Q: What does TASK give for a Ge dangling bond (backed by two Si and one Ge) with N in place of the Ge near the interface of SiO2 on relaxed Si0.5Ge0.5(001) (located in Si0.5Ge0.5, interface 1 at a distance of 0.9 Å) (remark: one site in one model; the same calculation in HSE06 missed its lab check)?
A: The trap energy ET − EV for the 0/-2 transition, with respect to the Si0.5Ge0.5 valence band is 0.86 eV.